formula  system  theory  remark  NQCC C_Q for ²H [MHz]  electric-field-gradient (EFG) asymmetry η
a-GaZnO (Ga:Zn = 2:1)  H atom (neighbours Ga at 1.58 Å (which has 3 O), Zn at 2.10 Å (4 O); nearest O at 2.49 and 2.60 Å) at interstitial H (charge -1; as H on metal; nearest metals Ga at 1.6 Å, Zn at 2.1 Å, Zn at 2.8 Å, Ga at 2.9 Å and Zn at 3.5 Å)  HSE06 on r2SCAN geometries  such values missed their lab check, which had only other elements; a learned potential made the glass; usually not the lowest form at this charge; includes a lasting rearrangement of the glass  0.069  0.16
amorphous InGaZnO4 (a-InGaZnO4)  H atom (neighbours In at 1.80 Å (which has 4 O), In at 2.17 Å (5 O); nearest O at 2.48 and 2.69 Å) at interstitial H (charge -1; as H on metal; nearest metals In at 1.8 Å, In at 2.2 Å, Zn at 2.4 Å, Ga at 3.1 Å and Ga at 3.3 Å)  HSE06 on r2SCAN geometries  such values missed their lab check, which had only other elements; a learned potential made the glass; usually not the lowest form at this charge; includes a lasting rearrangement of the glass  0.057  0.10
a-InZnO (In:Zn = 5:1)  H atom (neighbours In at 1.85 Å (which has 3 O); nearest O at 2.65 and 2.69 Å) at an O vacancy holding two H (charge 0; as two H on metals; the missing O was bonded to 3 In; nearest metals In at 1.8 Å, In at 2.3 Å, In at 2.4 Å, In at 3.1 Å and In at 3.3 Å)  LAK on r2SCAN geometries  such values missed their lab check, which had only other elements; a learned potential made the glass  0.040  0.28
amorphous multicomponent oxide with In, Ga and Zn cations in a mole ratio of 3:2:1  H atom (of a hydroxyl; nearest O at 0.969 and 2.05 Å; its O has Zn at 2.03 Å (which has 4 O), In at 2.23 Å (5 O), In at 2.24 Å (6 O)) at interstitial H (charge +1; as a hydroxyl; nearest metals Zn at 2.3 Å, In at 2.4 Å, In at 2.6 Å, In at 2.7 Å and In at 3.5 Å)  r²SCAN  such values missed their lab check, which had only other elements; a learned potential made the glass  0.284  0.02